First-principles data

r2SCAN gives CoZr<sub>2</sub>Ta<sub>2</sub>N<sub>6</sub> in Pmmn a calculated density of 9.45 g cm⁻³, an E<sub>coh</sub> of 6.86 eV/atom and an electronic density of states at the Fermi level N(E<sub>F</sub>) of 0.154 per eV per atom.

r2SCAN+rVV10 predicts that OsO<sub>3</sub> in P2<sub>1</sub>/c has a calculated density of 8.70 g cm⁻³, an E<sub>coh</sub> of 5.27 eV/atom and an electronic density of states at the Fermi level N(E<sub>F</sub>) of 0.088 per eV per atom.